formula & case & functional & remark & result \\
\hline
amorphous indium gallium zinc oxide with an atomic ratio of In:Ga:Zn = 1:3:6 & Ga atom (bonded to 4 O; 2.59 Å from the defect) at interstitial H (charge -1; as a hydroxyl; nearest metals Zn at 2.3 Å, Zn at 2.5 Å, Ga at 2.6 Å, Ga at 2.6 Å and Zn at 2.7 Å) & HSE06 on r2SCAN geometries & such values missed their lab check; a learned potential made the glass; it may ionize in a larger cell; metals trap two of the electrons, and in HSE06 such forms are almost never as stable as charge +1 & C_Q (e²qQ/h) of ⁷¹Ga -19.1 MHz \\
F/NH-terminated β-Si3N4(0001) (6.0 F/nm², 6.0 NH/nm²) & etch step (*N)2(*NH)SiF + HF(g) + HF(g) → (*N)(*NH)SiF2 + *NH + HF(g) (HF breaking the Si-N back bond (to *N), with a second HF as the proton's relay), 1.50 nm² cell & RPBE//r2SCAN+rVV10 & not checked against measurements & E_coads (both molecules before reaction, negative when bound) -0.18 eV \\